We ran r2SCAN+rVV10 on an isolated slab with 6 metal-atom layers built from bulk P42/nmc Hf₀.₅Zr₀.₅O₂ in the (101) orientation (indexed on a 3.6 × 3.6 × 5.2 Å cell, Hf and Zr in alternate planes, bare, doped with 2 N for O and 1 O vacancy per 45 Å² cell, dopants in the outermost cation layer) (remark: this method missed its lab check; the doped film is only metastable; the doped film is only metastable with the dopants in the middle) and found that its segregation energy from the film's middle (negative if favorable) is -0.340 eV per N.

When a vacuum-separated ZrO₂ (001) slab containing 6 cation planes and constructed from the non-centrosymmetric orthorhombic structure (space group Pca2_1) (polar axis c, 1×2 cell, with 2 × (OH⁻ added on the positive face and H⁺ added on the negative face), doped with 2 N for O and 1 O vacancy per 53 Å² cell, dopants in the outermost cation layer at the polarization's positive face) is calculated with LDA on r2SCAN+rVV10 geometries (remark: the same calculation in r2SCAN+rVV10 missed its lab check; includes a lasting rearrangement of the host; the doped film is only metastable with the dopants in the middle), the segregation energy from the film's middle (negative if favorable) is -0.975 eV per N.

We ran LDA on r2SCAN+rVV10 geometries on an isolated slab with 6 metal-atom layers built from bulk P42/nmc HfO₂ in the (101) orientation (indexed on a 3.6 × 3.6 × 5.2 Å cell, bare, doped with 1 N for O and 1 F for O per 45 Å² cell, dopants in the second cation layer) (remark: the same calculation in r2SCAN+rVV10 missed its lab check; includes the doped film's leaving its phase; the doped film is only metastable with the dopants in the middle) and found that its segregation energy from the film's middle (negative if favorable) is -0.831 eV per N.